{"formula": "NiWO4", "sg": "P21/c", "case": "(010) surface, 7.0 Å film", "xc": "HSE06 hybrid DFT", "net magnetic moment [μB/atom]": 0.33}